First-principles data

Calculations on Ti incorporated on the Al sublattice in cubic ordered In₀.₂₅Al₀.₇₅P (P4̄3m, #215) (an ordered alloy) with G0W0@r2SCAN + r2SCAN relaxation energies (remark: less sure for a partly filled d or f shell; the host's gap may be too narrow; not converged with the cell's size; not checked against measurements) yield an E(+/0) - E_VBM of 1.37 eV. With RPBE//rev-vdW-DF2, we obtain for NH₃* decomposition to NH₂* + H* over Rh(211) in the presence of coadsorbed ethylcyclopentadienyl (EtCp) at 1.7 nm⁻² (1.78 nm² cell) (remark: not checked against measurements) a surface reaction energy ΔE, each adsorbate in its own cell of -0.33 eV. Calculations on an O atom (bonded to 3 Ga at 1.83 to 1.89 Å) (the lower in coupling of 2 such) in Ga-Zn-O in the amorphous phase (Ga:Zn at. ratio 5:1) (defect-free, quenched sample 6) with HSE06 on r2SCAN geometries (remark: such values missed their lab check; a learned potential made the glass) yield an electric quadrupole coupling constant C_Q of the O-17 nucleus of 6.01 MHz. Calculations on an O atom (bonded to 2 In and 2 Zn; 3.27 Å from the defect) at an O vacancy holding one H (charge -1; as H on metal; the missing O was bonded to 1 In and 2 Zn; nearest metals Zn at 1.9 Å, Zn at 2.0 Å, In at 2.4 Å, In at 2.7 Å and Zn at 2.8 Å) in amorphous multicomponent oxide with In, Ga and Zn cations in a mole ratio of 5:1:6 with r²SCAN (remark: not checked against measurements; a learned potential made the glass; metals trap two of the electrons, and in HSE06 such forms are almost never as stable as charge +1; without the cell's charged background, about 0.2 eV higher per unit of positive charge; with the core hole its sign may differ) yield an initial-state oxygen 1s core-electron binding energy minus its mean value in the film without defects of -0.11 eV and an initial-state contribution to the O 1s binding energy shift, referenced to the same atom with no defect present of -0.15 eV. With r²SCAN, we obtain for an In atom (bonded to 5 O; 2.63 Å from the defect) at two interstitial H from a split H2 (charge 0; as one H on metal and a hydroxyl; the metals nearest to either H are Zn at 1.7 Å, In at 2.1 Å, In at 2.6 Å, In at 2.8 Å and In at 2.9 Å) in In-Zn-O in the amorphous phase (In:Zn at. ratio 2:1) (remark: such values missed their lab check, which had only other elements; a learned potential made the glass) a QCC C_Q for In-115 of -317 MHz and an EFG tensor asymmetry of 0.24. Calculations on Zn_6/CH₃–Si(111) (one CH₃ on each top-layer Si atom) (unreacted with the surface) with rev-vdW-DF2 (remark: the same calculation in r2SCAN+rVV10 missed its lab check; may include a change of the surface itself; a larger cell may hold a lower, longer shape) yield a flat-lying to heaped or upright conversion energy of -0.20 eV. With detailed balance with unit sticking on r2SCAN+rVV10//rev-vdW-DF2, we obtain for Ru(CH2CHCHCH2)(PhEt) adsorbed on Ru(0001) (PhEt: ethylbenzene) (remark: the same calculation in rev-vdW-DF2 missed its lab check on binding energies; a bond is so stretched that an adsorbate may be little more than its pieces) a common logarithm of the desorption rate coefficient k_des in s⁻¹ at 200 °C of -25.4, a common logarithm of the desorption rate coefficient k_des in s⁻¹ at 300 °C of -17.9 and a common logarithm of the desorption rate coefficient k_des in s⁻¹ at 400 °C of -12.6. With ωB97M-V/SMD//B3LYP-D4, we obtain for Si–Si scission by aqueous N(CH₃)₄⁺/OH⁻ in Si(SiH₃)₃-SiH₃ (Si cluster model) (3 further explicit waters, etchant at 1 mol/L, its parts already together, associative path) (remark: this method missed its lab check) an electronic energy of the exit-channel complex relative to the separated-reactant asymptote of -106.7 kJ/mol.